Simulation summary

| compound | space group | case | theory | lowest phonon frequency (over a small supercell's wavevectors without the translations, negative if imaginary, at 13% biaxial strain) [THz] |
|---|---|---|---|---|
| Si$_{3}$N$_{4}$ (silicon nitride) | P6$_{3}$/m | β-Si3N4-type structure, in biaxial tension in (10-10), equal strains in the plane, free along its normal | r²SCAN | 4.60 |